Simulation summary

Compound	Functional	Remark	Formation energy ΔE<sub>f</sub> with respect to gaseous CH<sub>4</sub> and H<sub>2</sub> [eV]
Ru(0001) with adsorbed CCHCHCC	rev-vdW-DF2	this method missed its lab check	5.09